At the DD-PBE0 on HSE06 geometries level, a La atom occupying a Hf lattice site complexed with a Ta atom occupying a Hf lattice site in monoclinic hafnium(IV) oxide [P21/c, No. 14] (charge -1, spin 1/2, about C1 symmetry, nucleus: O with 3 Hf at 2.07 to 2.34 Å, 1 Ta at 2.25 Å and 1 O at 2.38 Å, 2.25 Å from the atom with the most spin) (remark: the sign means little, as η is near 1) shows an electric quadrupole interaction constant eQV_zz/h of O-17 of 1.38 MHz.
At the r2SCAN on HSE06 geometries level, Si on Hf's site next to a vacancy of O in HfZrO4 [Pc] (polar orthorhombic phase, Hf and Zr in alternate (001) planes, charge +1, spin 1/2, on the O site with 2 Hf and 2 Zr at a mean 2.19 Å, about C1 symmetry, nucleus: O with 2 Hf at 2.14 to 2.20 Å and 2 Zr at 2.15 to 2.26 Å, 2.2 Å from the atom with the most spin) (remark: this charge is never the stable one) shows an electric quadrupole interaction constant eQV_zz/h of O-17 of -1.30 MHz and a N↑ − N↓ in the atom's Voronoi cell of 0.057 electrons.
At the r2SCAN on HSE06 geometries level, a Te atom occupying an O lattice site in monoclinic gallium sesquioxide (charge +1, spin 1/2, on the O site with 3 Ga at a mean 1.91 Å, about Cs symmetry, nucleus: O with 3 Ga at 1.85 to 1.94 Å, 3.26 Å from the atom with the most spin, mean of 2 alike) (remark: this charge is never the stable one) shows an electric quadrupole interaction constant eQV_zz/h of O-17 of 6.60 MHz and a N↑ − N↓ in the atom's Voronoi cell of 0.033 electrons.
According to HSE06, an Os atom occupying a Zr lattice site in monoclinic zirconium(IV) oxide (charge -3, spin 1/2, about C1 symmetry, nucleus: O with 1 Os at 2.01 Å and 3 Zr at 2.09 to 2.24 Å, 2.01 Å from the atom with the most spin) (remark: this charge is never the stable one; the sign means little, as η is near 1) has an electric quadrupole interaction constant eQV_zz/h of O-17 of 1.81 MHz and a quadrupole asymmetry parameter of 0.97.